At the SevenNet-l3i5 (machine-learned potential) level, CoNi2Ga (P4/mmm) shows a mixing energy relative to Co3Ga and Ni3Ga in the Pm-3m structure of 8.811 meV per atom.